transition-state theory on r2SCAN+rVV10 (no better than guessing on published processes) predicts that the initial uptake of MoO2Cl2 with no inhibitor on Ru(0001), with a full layer of H in fcc hollows versus amorphous HfO2 with 6.7 OH per nm² (at 10 Pa precursor) (remark: this method missed its lab check on sticking probabilities; first steps on ideal surfaces, not a film's selectivity; one patch of a glass that a learned potential made; the limits are for a further step that takes 1 s or no time; this approach missed its lab check on selectivity; uptake on H-covered Ru may be too low) has a lower limit of log10 of the uptake rate on H-covered Ru over that on HfO2 (250 °C) of -14.4, a lower limit of log10 of the uptake rate on H-covered Ru over that on HfO2 (400 °C) of -14.9, a lower limit of log10 of the uptake rate on H-covered Ru over that on HfO2 (550 °C) of -15.2, a upper limit of log10 of the uptake rate on H-covered Ru over that on HfO2 (250 °C) of -9.6, a upper limit of log10 of the uptake rate on H-covered Ru over that on HfO2 (400 °C) of -8.3 and a upper limit of log10 of the uptake rate on H-covered Ru over that on HfO2 (550 °C) of -7.5.